r2SCAN ΔSCF on HSE06 geometries run on amorphous HfO2 on amorphous Al2O3, O atom (bonded to 3 Hf at 2.05 to 2.14 Å; 5.8 Å into the amorphous HfO2 from the interface) in a stack (remark: atoms' shifts narrowly missed their lab check; one small model of the interface) finished: ΔBE(O 1s) vs. the amorphous HfO2 interior mean = -0.38 eV
HSE06 run on amorphous InGaZnO4 with a low mass density of 5.53 g cm⁻³, O vacancy (charge +1; the missing O was bonded to 2 Ga and 2 Zn; nearest metals Zn at 1.8 Å, Ga at 2.1 Å, Ga at 2.4 Å, Zn at 2.6 Å and Ga at 3.1 Å) (remark: not checked against measurements; a learned potential made the glass) finished: E_q − ½(E_(q−1) + E_(q+1)) (> 0: charge state q never stable) = 1.31 eV
LAK on r2SCAN geometries run on amorphous mixed oxide of indium, gallium and zinc in the atomic proportions 3:2:1, In atom (neighbours O at 2.11, 2.14, 2.15, 2.16 and 2.18 Å; nearest metal Zn at 3.08 Å; 2.1 Å from the defect) at an O vacancy (charge +1; the missing O was bonded to 2 In and 1 Ga; nearest metals In at 1.8 Å, In at 2.1 Å, Ga at 2.3 Å, In at 3.0 Å and Ga at 3.4 Å) (remark: not checked against measurements; a learned potential made the glass; it may ionize in a larger cell; the isotropic part lacks core polarization; this form is never the stable one in HSE06) finished: isotropic hyperfine parameter a for In-115 = 181 MHz, ¹¹⁵In HFCC (smallest-magnitude principal component) = 164 MHz, intermediate-magnitude principal value of the ¹¹⁵In hyperfine tensor = 167 MHz, ¹¹⁵In A-tensor principal value (largest by absolute value) = 212 MHz
r2SCAN+rVV10 run on a single Ir adatom on bare TaC(100) (remark: this method missed its lab check on barriers) finished: ΔE_hop, easy direction = 0.565 eV
transition-state theory on r2SCAN+rVV10 run on clean (0001) facet of Ru, reaction Ru(tmm)(CO)3 → Ru(tmm)(CO)2* + CO* (Ru(tmm)(CO)3 = tricarbonyl(trimethylenemethane)ruthenium) at a full inhibitor layer of trichloro(propyl)silane (bound by Si(nPr)Cl3 → SiC3H7Cl* + 2 Cl*; 1.3 per nm²), less one molecule per cell,, 10 Pa gas pressure, 1.57 nm² cell (remark: not checked against measurements; the inhibitors move aside, over an unknown barrier; the product can fall back, so it assumes a further step that takes 1 s; with estimated vibrations) finished: log10(r_net / s⁻¹) per site at 150 °C, competing reactions neglected = 1.6, log10(r_net / s⁻¹) per site at 250 °C, competing reactions neglected = 1.3, log10(r_net / s⁻¹) per site at 350 °C, competing reactions neglected = 1.1
PBEsol run on wurtzite ZnO doped with 25% Ca on the cation sites, (0001) film, ε_xx = ε_yy = +1%, single SQS cell (Zn36Ca12O48), single ferroelectric domain (remark: not checked against measurements) finished: stiffness coefficient C11 = 167 GPa, stiffness coefficient C12 = 107 GPa, stiffness coefficient C13 = 94 GPa, stiffness coefficient C33 = 125 GPa, stiffness coefficient C44 = 36 GPa
HSE06 run on monoclinic HfO2 [P21/c], Li on Hf's site, charge -2, spin 1/2, about C1 symmetry, nucleus: O with 1 Li at 1.93 Å and 2 Hf at 1.95 to 2.02 Å, 2.81 Å from the atom with the most spin (remark: this charge is never the stable one) finished: principal component of A(¹⁷O) with the smallest absolute value = -1.87 MHz, oxygen-17 hyperfine interaction tensor eigenvalue with the middle absolute value = -1.90 MHz, oxygen-17 hyperfine interaction tensor eigenvalue farthest from zero = -11.1 MHz, core correction A_1c to the ¹⁷O Fermi-contact hyperfine coupling = 2.29 MHz
HSE06 run on free-standing puckered SnSe ML with In at one Sn site (remark: such values missed their lab check) finished: (+1/-1) thermodynamic transition level above the valence band edge = 0.66 eV, (+1/-1) thermodynamic transition level below the conduction band edge = 0.94 eV, (+1/-1) transition level referenced to vacuum = -4.12 eV
scalar-relativistic ωB97M-V run on Be–Tl pair (neutral atoms, isolated), lowest-lying state found, classical elastic scattering, repulsive part of the interaction, vs. relative kinetic energy (remark: not checked against measurements) finished: σ_MT(E = 100 eV) = 2.69 Å², σ_MT(E = 300 eV) = 1.50 Å², σ_MT(E = 1000 eV) = 0.685 Å², σ_MT(E = 3000 eV) = 0.299 Å²
r2SCAN run on beta-trisilicon tetranitride, complex of a C-for-Si substitution and an O interstitial, charge -2, atom: O with 1 C at 1.23 Å, part of the defect finished: ground-state Bader charge of O = -1.25 e
r2SCAN run on Ti-doped Ir Σ5 (210)[001] symmetric tilt grain boundary (fcc), A = 0.83 nm² per solute (remark: not checked against measurements; the fracture surfaces are metastable) finished: surface segregation energy from a substitutional site in bulk Ir, solute at its most stable site on either fracture surface (negative if bound) = -0.29 eV
RPBE run on Cu substituting for Al at the Al3Sc(111)/Ti-terminated TiN(111) coincidence interface, 1 solute per 0.87 nm², 1:4 surface unit cell match, twist angle 0°, TiN strain -3.4% and -3.4% (remark: not checked against measurements; an idealized interface, with no sites tried inside the TiN) finished: energy change on moving the solute from a substitutional site in bulk Al3Sc to the most stable segregation site = 0.21 eV
scalar-relativistic MP2 run on Mn–Br pair (neutral atoms, isolated), lowest-lying state found, measured from the free-atom dissociation limit (remark: not checked against measurements) finished: energy relative to the separated atoms at R = 0.4 Å = 2782.0 eV, energy relative to the separated atoms at R = 0.45 Å = 1951.3 eV, energy relative to the separated atoms at R = 0.5 Å = 1417.2 eV, energy relative to the separated atoms at R = 0.6 Å = 806.9 eV, energy relative to the separated atoms at R = 0.7 Å = 482.2 eV, energy relative to the separated atoms at R = 0.8 Å = 292.3 eV
r2SCAN+rVV10 run on hydroxylated monoclinic ZrO2(-111), with 4.5 bridging OH per nm², etch step HBr(g) → Br (on 1 Zr) + H (on 1 O) (HBr splitting its H-Br bond, starting over Zr and O), cell area 1.33 nm² (remark: not checked against measurements) finished: reaction energy from separated reactants to product = -1.69 eV
HSE06-D3(BJ)//r2SCAN+rVV10 run on α-cristobalite SiO2(101) surface with a single-silanol density of 4.9 nm⁻², reaction O-SiMe3* + HfCl4 → O-HfCl3* + SiMe3Cl (inhibitor's displacement; following O-H* + SiMe3(NMe2) → O-SiMe3* + HNMe2; the grafted Si is bonded to one O of the surface), 1.63 nm² supercell (remark: not checked against measurements) finished: adsorption energy before reaction (negative if bound) = -1.19 eV, reaction energy from separated reactants to separated products = -0.29 eV, overall reaction energy at the best site found, separated reactants to separated products = -0.35 eV, energy of the adsorbed products relative to the separated reactants, before desorption = -0.74 eV, E_des of the gaseous product = 0.45 eV
HSE06 on r2SCAN+rVV10 geometries run on wurtzite ZnO doped with 33.3% Mg on the cation sites, zero stress, single Zn32Mg16O48 SQS, lowest-energy unconstrained switching path found, 48 f.u. reversed (remark: not checked against measurements; its saddle is one of uniform reversal) finished: polarisation switching barrier = 70.0 meV per formula unit
r2SCAN-D4//rev-vdW-DF2 run on solid Sn(hmds)(C7H11N2) (C7H11N2 has SMILES CN(C)Cc1ccc[n-]1), molecular crystal, sp. gr. P21/c, Z(primitive) = 4 (remark: the same calculation in rev-vdW-DF2 missed its lab check on differences between like compounds) finished: sublimation energy excluding zero-point and thermal contributions = 114.5 kJ/mol, ΔH_subl at 298 K (est., static energy less 2RT) = 109.5 kJ/mol, dispersion component (D4) of the static energy of sublimation = 75.5 kJ/mol
r2SCAN+rVV10 run on a 3-atom Ni cluster on bare α-Al2O3(0001), lowest form found, unreacted with the surface (remark: this method missed its lab check; the flat form isn't level) finished: energy per atom to break the cluster up completely into isolated adatoms on the surface = 0.86 eV, energy to remove one atom from the cluster as an isolated adatom = 1.24 eV, excess energy per atom relative to the bulk metal = 1.95 eV, binding energy per atom relative to free atoms (positive = bound) = 2.90 eV
r2SCAN on r2SCAN+rVV10 geometries run on hexagonal 2H-WS2 (P63/mmc) with S sites 2.08% occupied by Cl (7.7×10²⁰ dopants/cm³), layered crystal in bulk form, neutral dopant superlattice, r2SCAN+rVV10 cell parameters of the undoped host, SOC excluded (remark: the same calculation in HSE06 missed its lab check) finished: theoretical change in the gap between the host-like VBM and CBM on doping = -0.052 eV
LAK + defect scattering theory run on Mo5Si3 [I4/mcm], off-center N on Si's site, the 8h Si site (remark: not checked against measurements) finished: direction-averaged residual resistivity per atomic percent in the dilute limit = 42.0 μΩ cm per at.%
HISS run on O₂Si-back-bonded Si dangling bond near the SiO2/Si(001) interface of model 2, 0.9 Å into the amorphous SiO2 from interface 1, total charge 0, reaction: Si• + H2O → Si-OH + H (remark: one path at one site in one model; the bonds that change differ from those named; not checked against measurements) finished: E_TS − E(DB⁰) − E(H2O, gas) = 0.65 eV, final-state energy relative to the isolated neutral dangling bond and gas-phase H2O = -0.20 eV
PBEsol run on Σ33(554)[1-10] symmetric tilt GB in bcc Ta (remark: not checked against measurements) finished: interfacial work of separation = 4.42 J/m^2
binary-encounter-Bethe (BEB) theory on Hartree-Fock orbitals with an ωB97M-V threshold run on gaseous PF2Cl, name: chlorodifluorophosphine (remark: not checked against measurements) finished: Maxwellian-averaged ionization rate coefficient at an electron temperature of 2 eV = 7.6e-17 m³/s, Maxwellian-averaged ionization rate coefficient at an electron temperature of 3 eV = 8e-16 m³/s, Maxwellian-averaged ionization rate coefficient at an electron temperature of 5 eV = 6.4e-15 m³/s, Maxwellian-averaged ionization rate coefficient at an electron temperature of 10 eV = 4e-14 m³/s
PBEsol ΔSCF on r2SCAN geometries run on amorphous Al2O3 between TiN(001) electrodes with 5.2 more O per nm², O atom (bonded to 1 Ti at 1.70 Å and 1 Al at 1.84 Å with an angle of 172°; 1.9 Å into the amorphous Al2O3 from the electrode's outer plane) in a stack (remark: atoms' shifts narrowly missed their lab check; one small model of the interface; the stack has a lower, rebuilt form; the shift's zero is unsure by a few tenths of an eV) finished: O 1s core-electron binding energy shift (ΔCEBE), zeroed at the mean for amorphous Al2O3 lying 3 to 5.5 Å from the metal = -1.32 eV, initial-state part of the O 1s XPS chemical shift, measured from the mean peak position 3–5.5 Å away from the metal in the amorphous Al2O3 = 0.13 eV, screening contribution to the O 1s binding energy shift relative to the average at 3–5.5 Å from the metal in amorphous Al2O3 = -1.45 eV